DFT results

GaCdLa [P63/mmc, no. 194]
functional: HSE
calculated electronic band gap: 0.00 eV

W3NbSe7Te [P3m1, no. 156], +3% uniaxial deformation along [1-100]
functional: HSE06+D3(BJ)
calculated electronic band gap: 0.00 eV

ZnHgPbTe3 [I4mm, no. 107], under 3 GPa
functional: HSE
calculated electronic band gap: 0.00 eV

Bi2TeO6 [Aea2, no. 41], (001)-plane biaxial strain: -0.75%
functional: r²SCAN
calculated electronic band gap: 2.01 eV

Xe [Im-3m, no. 229], under 1.5 GPa
functional: HSE06+D3
calculated electronic band gap: 7.47 eV
experimental value: Xe (fcc, Fm-3m) at ambient pressure: band gap = 9.3 eV

PbBaPCl [Pmm2, no. 25]
functional: LDA
calculated electronic band gap: 0.00 eV

AlIr2Pt3 [Cmmm, no. 65]
functional: LDA
calculated electronic band gap: 0.00 eV

Ge20H46N2O2Zn2 [P-1, no. 2]
functional: r2SCAN+D3(BJ)
calculated electronic band gap: 3.13 eV

VSc2AsO8 [Amm2, no. 38], (001)-plane biaxial strain: +2.25%
functional: HSE
calculated electronic band gap: 4.92 eV

GaNiHf4N2 [P-6m2, no. 187]
functional: r²SCAN
calculated electronic band gap: 0.00 eV

orthorhombic SnZnN2 [Pna21, no. 33]
functional: GGA-PBEsol
calculated electronic band gap: 0.15 eV

Al4Ni5Mo [P4/mmm, no. 123], (001) biaxial strain, ε_∥ = +1.5%, ε_⊥ = 0
functional: GGA-PBEsol
calculated electronic band gap: 0.00 eV

LuGa2 [P6/mmm]
functional: HSE
calculated electronic band gap: 0.00 eV

Sr4BaO5 [C2/m, no. 12]
functional: mBEEF
calculated electronic band gap: 3.68 eV

C3H6N8 [P-1, no. 2], under 0.5 GPa
functional: rVV10
calculated electronic band gap: 3.75 eV

Tl2PtF6 [P-3m1, no. 164], uniaxial strain ∥ [1-100]: +3%, transverse dimensions constant
functional: r2SCANh
calculated electronic band gap: 3.60 eV